Calculated properties

crystal; symmetry; method; remark; result
Ba2GeTe2Se2; P21/m; GW (G0W0@r2SCAN); -; computed band gap 2.1 eV
Pt7Ca2BaB2; R-3m; DFT-r2SCAN; -; "nearest neighbours (Pt–B) 2.19 Å; nearest neighbours (Pt–Pt) 2.78 Å; nearest neighbours (Ca–Pt) 3.18 Å; nearest neighbours (Ba–Pt) 3.19 Å"
Sn5Al4Li9; P-3m1; DFT-r2SCAN; elastically unstable; density 3.65 g/cm³
Ti2O3F; Pmn21; r2SCAN+U; -; volume 11 Å³/atom
Ta3O8; Pmma; DFT-r2SCAN; -; "states at the Fermi level per eV per atom of its element (Ta 5d) 0.005; states at the Fermi level per eV per atom of its element (O 2p) 0.32"
Tl2K4S5; P-1; r2SCAN+rVV10; -; volume 29 Å³/atom
AlGa2RhSc4; R-3m; DFT-r2SCAN; -; bulk modulus 96 GPa
V(C4O4)F·2H2O; P21/c; r2SCAN+U+rVV10 shifted to the HSE06 gap; -; "refractive index at 589 nm (at 23° from a) 1.57; refractive index at 589 nm (along b) 1.89; refractive index at 589 nm (at 37° from c) 2.07"
K2NiPd2O6; C2/m; r2SCAN+U; -; bulk modulus 96 GPa
BiPd3Sr2Sb4; P-4m2; r2SCAN+rVV10; -; "interband ε2 (0.5 eV) 53; interband ε2 (0.75 eV) 29; interband ε2 (1 eV) 21; interband ε2 (1.25 eV) 19; interband ε2 (1.5 eV) 16; interband ε2 (2 eV) 17"
In2Pd2Y; P4/nmm; DFT-r2SCAN; -; "mean Bader charge (Y) 1.76 e; mean Bader charge (Pd) -0.98 e; mean Bader charge (In) 0.10 e"
BaPtV2O8; C2/m; DFT-r2SCAN; -; "mean Bader basin volume (Ba) 25.5 Å³; mean Bader basin volume (Pt) 12.0 Å³; mean Bader basin volume (V) 7.8 Å³; mean Bader basin volume (O) 15.8 Å³"
AmPa4O10; R-3m; DFT-r2SCAN; -; "sizes of spin moments (with spin-orbit coupling, Am) 5.43 μB; net spin moment (with spin-orbit coupling) 5.28 μB per formula unit"
CoRb2Br4; Pnma; r2SCAN+U+rVV10 shifted to the HSE06 gap; -; "refractive index at 589 nm (along a) 1.75; refractive index at 589 nm (along b) 1.75; refractive index at 589 nm (along c) 1.73"
Yb2BaSi3O10; P21/m; DFT-HSE06; -; computed band gap 4.8 eV
Cd2K2Te2Se; C2/m; r2SCAN+rVV10; -; "field gradient Vzz (Te) -13.4 ×10²¹ V/m²; field gradient's asymmetry (Te) 0.51; field gradient Vzz (Se) 28.8 ×10²¹ V/m²; field gradient's asymmetry (Se) 0.07"